Calculated properties

According to r²SCAN, Al₆VHf (space group No. 123) has an average QTAIM atomic volume of Hf of 16.8 Å3, an average QTAIM atomic volume of V of 14.9 Å3 and an average QTAIM atomic volume of Al of 15.7 Å3. At the r²SCAN level, Ca3Ni2Si7 (space group Cmmm) shows an average QTAIM atomic volume of Ca of 12.4 Å3, an average QTAIM atomic volume of Ni of 15.6 Å3 and an average QTAIM atomic volume of Si of 19.3 Å3. At the r2SCAN+U level, Cs2BaPu2O7 (space group I4/mmm) shows an average QTAIM atomic volume of Cs of 34.2 Å3, an average QTAIM atomic volume of Ba of 23.1 Å3, an average QTAIM atomic volume of Pu of 14.7 Å3 and an average QTAIM atomic volume of O of 15.0 Å3. At the r²SCAN level, CuGeP₂ (space group No. 122) shows an average QTAIM atomic volume of Cu of 14.0 Å3, an average QTAIM atomic volume of Ge of 16.6 Å3 and an average QTAIM atomic volume of P of 21.9 Å3. At the r²SCAN level, Sc5Zn24 (space group I-43m) shows an average QTAIM atomic volume of Sc of 11.6 Å3 and an average QTAIM atomic volume of Zn of 16.3 Å3. According to r²SCAN, Li2Ti2Pt2GaAl (space group P-4m2) has an average QTAIM atomic volume of Li of 3.1 Å3, an average QTAIM atomic volume of Ti of 10.7 Å3, an average QTAIM atomic volume of Pt of 30.6 Å3, an average QTAIM atomic volume of Ga of 16.3 Å3 and an average QTAIM atomic volume of Al of 8.3 Å3. At the r²SCAN level, NiSc₂ (space group No. 12) shows an average QTAIM atomic volume of Sc of 15.8 Å3 and an average QTAIM atomic volume of Ni of 26.1 Å3. According to r²SCAN, Y2CuIn (space group P4/mmm) has an average QTAIM atomic volume of Y of 17.5 Å3, an average QTAIM atomic volume of Cu of 25.9 Å3 and an average QTAIM atomic volume of In of 33.9 Å3. According to r²SCAN, AuCu₂ (space group No. 139) has an average QTAIM atomic volume of Cu of 11.2 Å3 and an average QTAIM atomic volume of Au of 18.1 Å3. At the r²SCAN level, La2NiSi2 (space group C2/m) shows an average QTAIM atomic volume of La of 23.1 Å3, an average QTAIM atomic volume of Ni of 18.2 Å3 and an average QTAIM atomic volume of Si of 23.9 Å3. According to r²SCAN, PbYH (space group No. 187) has an average QTAIM atomic volume of Y of 16.2 Å3, an average QTAIM atomic volume of Pb of 36.0 Å3 and an average QTAIM atomic volume of H of 8.4 Å3. At the r2SCAN+U level, Pb₄CuS₂O₁₄H₆ (space group No. 2) shows an average QTAIM atomic volume of Pb of 22.8 Å3, an average QTAIM atomic volume of Cu of 9.8 Å3, an average QTAIM atomic volume of H of 2.1 Å3, an average QTAIM atomic volume of S of 3.5 Å3 and an average QTAIM atomic volume of O of 15.0 Å3. According to r²SCAN, Ag₂TbSi₂ (space group No. 139) has an average QTAIM atomic volume of Tb of 17.6 Å3, an average QTAIM atomic volume of Ag of 18.7 Å3 and an average QTAIM atomic volume of Si of 18.4 Å3. At the r²SCAN level, SrCuSF (space group P4/nmm) shows an average QTAIM atomic volume of Sr of 16.5 Å3, an average QTAIM atomic volume of Cu of 12.8 Å3, an average QTAIM atomic volume of S of 24.2 Å3 and an average QTAIM atomic volume of F of 13.5 Å3. According to r2SCAN+U, vanadium ferrite (space group No. 12) has an average QTAIM atomic volume of Fe of 9.3 Å3, an average QTAIM atomic volume of V of 7.7 Å3 and an average QTAIM atomic volume of O of 12.2 Å3. According to r²SCAN, HfOS (space group P4/nmm) has an average QTAIM atomic volume of Hf of 10.6 Å3, an average QTAIM atomic volume of O of 10.0 Å3 and an average QTAIM atomic volume of S of 19.9 Å3.